DFT results

Within DFT-PBEsol, NaTaN₂ (R3̄m) is found to have an E_f of -0.99 eV atom⁻¹.